Calculated properties

According to PBE+D3(BJ), ordered W$_{0.75}$Mo$_{0.25}$S$_2$ [No. 187] has a lowest Γ-point phonon frequency excluding acoustic modes (imaginary reported as negative) of 20.44 1/cm and a mean electronic dielectric constant ε$_∞$ of 11.92.